Calculated properties

According to r2SCAN, SnGeSi2 (I2_12_12_1) has a volumetric mass density of 4.29 g/cm3, an energy relative to competing phases of 66 meV per atom and a cohesive energy of the solid of 4.05 eV/atom.
At the r2SCAN level, Hf4Ta3Mo4Os (Amm2) shows a bulk elastic modulus of 201 GPa.
According to HSE06, HgIn2O4 (Fd-3m) has a calculated band gap Eg of 1.67 eV.
According to r2SCAN, Mo2Tc (P-3m1) has a volumetric mass density of 10.55 g/cm3, an energy relative to competing phases of 61 meV per atom, a cohesive energy of the solid of 5.77 eV/atom and a D(EF) of 0.94 per eV per atom.